Computed values

BiSbSe3, nanosheet, -1.2% biaxial strain in its plane by DFT-PBE → ionization potential (IP) 5.66 eV
GaTe, nanosheet by DFT-PBE → ionization potential (IP) 5.30 eV
MgSnO2, nanosheet, -1% biaxial strain in its plane by DFT-r2SCAN → ionization potential (IP) 5.45 eV
CdSn3O4, nanosheet, on the lattice of Sn3ZnO4 by DFT-PBEsol (remark: doubtful) → ionization potential (IP) 5.35 eV
Sb2Te3, nanosheet by DFT-r2SCAN → ionization potential (IP) 5.14 eV
SnS2, sheet by r2SCAN+D3(BJ) → ionization potential (IP) 7.11 eV
Bi2Ga2SeTe2S3, sheet by r2SCAN+rVV10 (remark: doubtful) → ionization potential (IP) 5.55 eV
Sb2Se2Te, nanosheet by r2SCAN+D4 → ionization potential (IP) 5.66 eV
SnGeS2, nanosheet, on the lattice of SnGeSe2 by MS2 → ionization potential (IP) 5.41 eV
Mo2SSe3, nanosheet, +2% uniaxial strain along a shortest lattice vector by DFT-HSE06 (remark: doubtful) → ionization potential (IP) 5.76 eV
MoS2, sheet, +2.4% biaxial strain in its plane by DFT-PBEsol → ionization potential (IP) 5.85 eV
Bi3Sb3SeS2Te6, sheet, -1.6% biaxial strain in its plane by DFT (LDA) (remark: doubtful) → ionization potential (IP) 5.00 eV
MoWSe3Te, nanosheet, -0.75% uniaxial strain in its plane, at right angles to a shortest lattice vector by DFT-PBE (remark: doubtful) → ionization potential (IP) 5.27 eV
PbAsSe, sheet by revPBE → ionization potential (IP) 5.64 eV
GeSe, nanosheet, +1.5% biaxial strain in its plane by DFT-r2SCAN → ionization potential (IP) 4.56 eV
GaIn3Se3S, nanosheet, -2.4% biaxial strain in its plane by DFT-PBE (remark: doubtful) → ionization potential (IP) 5.99 eV